DFT results

Ga5Al3Se7S (P3m1) by EV93 (remark: doubtful) -> mean electronic relative permittivity 6.359, long-wavelength refractive index (mean over directions) 2.522
La2Pd6B (R-3m) by r2SCAN+SOC (remark: doubtful: it includes the strain energy of another functional's geometry) -> energy of formation -0.8 eV/atom
GeNb2SiSb2 (P-4m2), neutral Nb_Sb, 24-site supercell by PBEsol -> density of states within about 0.4 eV of the Fermi level 0.335 states/eV per atom
Ca2AgAl7 (P-4m2), Cd_Ag, 1 out of 4 by LDA -> density of states within about 0.4 eV of the Fermi level 0.266 states/eV per atom
HfZr3N4O2 (Amm2) by MACE-MPA-0 (machine-learned potential) -> energy of formation -2.1 eV/atom
Ba2AuSe (Pmmn), (010) surface, 13.1 Å thin film by PBEsol -> surface energy 0.4 J/m2
MAX-phase Mo2GaC, Co_Mo, 1 out of 16 by r2SCAN+rVV10 -> density of states within about 0.4 eV of the Fermi level 0.546 states/eV per atom
orthorhombic SrCuO2, Nb_Cu, 1 out of 8 by r²SCAN -> substitution energy -3.8 eV
Sc5As4S (I4/m), (110) surface, 12.0 Å thin film by r²SCAN -> work function 3.9 eV
RbAuBr4 (P21/c), (001) surface, 13.1 Å film by HSE06 -> surface energy 0.1 J/m2
AgCu4 (I4/mmm), (110) surface, 7.5 Å thin film by HSE06 (remark: doubtful: it includes the strain energy of another functional's geometry) -> surface energy 1.2 J/m2
In6AlN7 (R3m), Ga_Al, 1 out of 4 by r2SCAN0 -> calculated widest gap near the Fermi level 1.716 eV, calculated gap between filled and empty levels 1.716 eV
tribarium silicate (Ba3SiO5) (I4/mcm), Cr_Si, 1 out of 4 by vdW-DF-cx (remark: doubtful: it includes the strain energy of another functional's geometry) -> substitution energy 3.2 eV
Sc3BiTe2 (I4/mmm), (110) surface, 5.8 Å film by PBEsol -> work function 3.8 eV
Pt5Ni7 (C2/m), (001) surface, 16.4 Å thin film by HISS (remark: doubtful: the cells may be in different spin or electronic states, so their differences needn't come from the stated change) -> work function 4.7 eV
NaAcTe2 (R-3m) by HSE06 -> calculated smallest direct gap 3.011 eV